We ran r2SCAN+rVV10 on Li2Tl3NpSe6 (C2/m) and found that its formation energy is -0.85 eV/atom.

When monoclinic MnSb4Se7 (Cm) is calculated with r2SCAN+rVV10, the formation energy is -0.38 eV/atom.

When monoclinic silver hexafluorotantalate (C2/m) is calculated with r2SCAN, the formation energy is -2.96 eV/atom.

We ran r2SCAN on monoclinic K3La(PO4)2 (P2_1/m) and found that its formation energy is -2.83 eV/atom.

When triclinic Cu3O3F (P-1) is calculated with r2SCAN, the formation energy is -0.84 eV/atom.

We ran r2SCAN on hexagonal Ti2CAs (P6_3/mmc) and found that its formation energy is -1.01 eV/atom.

When monoclinic TlCuF2 (P2_1/m) is calculated with r2SCAN+rVV10, the formation energy is -1.54 eV/atom.

When La5RhGe2 (Pbam) is calculated with r2SCAN, the formation energy is -0.81 eV/atom.

When YCo2Al3 (P6/mmm) is calculated with r2SCAN, the formation energy is -0.46 eV/atom.

We ran r2SCAN on Mg2Pt3Cu (Cmmm) and found that its formation energy is -0.69 eV/atom.

We ran r2SCAN+rVV10 on orthorhombic ZrSeS (Pmn2_1) and found that its formation energy is -1.67 eV/atom.

We ran r2SCAN on CaIr2Al4 (Pnma) and found that its formation energy is -0.73 eV/atom.

When Y6Ag3Al (P21/m) is calculated with r2SCAN, the formation energy is -0.24 eV/atom.

When monoclinic SrSbF (P2_1/m) is calculated with r2SCAN+rVV10, the formation energy is -2.48 eV/atom.

When triclinic KYb(SO4)2 (P-1) is calculated with r2SCAN, the formation energy is -2.16 eV/atom.

We ran r2SCAN on Mg4Ga5Sn (P4/mmm) and found that its formation energy is -0.04 eV/atom.

When trigonal NaPbScF6 (P-31c) is calculated with r2SCAN, the formation energy is -3.41 eV/atom.

When cubic NaSrB12 (Fm-3m) is calculated with r2SCAN, the formation energy is -0.31 eV/atom.

When orthorhombic Ba4InReO8 (Cmmm) is calculated with r2SCAN, the formation energy is -2.54 eV/atom.

We ran r2SCAN+rVV10 on monoclinic Na3USn2Se6 (C2/m) and found that its formation energy is -1.11 eV/atom.

Experiment gives Tl2SeO4 (Pnma) a formation enthalpy of -151 kcal/mol (298 K). When beta-K2SO4-type thallous selenate is calculated with r2SCAN, the formation energy is -0.91 eV/atom.

When orthorhombic Ba2CuAsP (Cmc2_1) is calculated with r2SCAN+rVV10, the formation energy is -0.95 eV/atom.

We ran r2SCAN+rVV10 on orthorhombic EuAl2Se2S2 (Cccm) and found that its formation energy is -1.54 eV/atom.

When monoclinic K6Fe2O5 (Cm) is calculated with r2SCAN+U, the formation energy is -1.49 eV/atom.